DFT-PBE predicts that GeTiO3 (#38) (under 8 GPa pressure) has an a-axis length of 3.752 Å, a b-axis lattice constant of 5.479 Å, a cell parameter along the c axis of 5.695 Å, a D_calc of 4.780 g cm⁻³, a nearest-neighbor distance averaged over all atoms of 1.861 Å and a shortest Ge nearest-neighbour distance of 1.938 Å.
DFT-PBE predicts that ordered Mg0.5Cd0.5Te (#115) (uniaxial strain ∥ [001]: -2.4%) (remark: doubtful: it includes the strain energy of another functional's geometry) has an E(ε) − E(0) of 2.948 meV/atom.
GFN1-xTB (tight binding) gives ordered Ge0.2Si0.8 (#8) (under biaxial strain of +0.5% in the (100) plane) an E(ε) − E(0) of 0.545 meV/atom and an average in-plane normal stress (+ tensile, − compressive) of 0.777 GPa.
PET-OMAD-S (machine-learned potential) predicts that Re2TiTa (#10) (under biaxial strain of -1% in the (001) plane) has an E(ε) − E(0) of 3.073 meV/atom and an average in-plane normal stress (+ tensile, − compressive) of -3.244 GPa.
DFT-PBEsol predicts that an atomically thin sheet of ReSSe (lattice fixed to that of WSSe) has a lowest zone-center optical phonon frequency (negative if imaginary) of 155.5 cm-1.
DFT-PBE gives CoAgCu3 (Imm2) (-0.5% uniaxial strain along [010]) an a-axis length of 2.648 Å, a b-axis lattice constant of 3.644 Å, a cell parameter along the c axis of 13.48 Å, a D_calc of 9.126 g cm⁻³, a nearest-neighbor distance averaged over all atoms of 2.543 Å and a shortest Ag nearest-neighbour distance of 2.648 Å.
PET-OMAD-S (machine-learned potential) predicts that HfGe4SiN8 (#160) has an average volume per atom of 10 Å3/atom.
DFT-PBE predicts that κ-alumina (under biaxial strain of +2.4% in the (010) plane) has an electron effective mass of 0.35 m0.